[r2SCAN+rVV10] HgCdS₂ (R3̄m, #166): magnetic moment = 0.00 μ_B/atom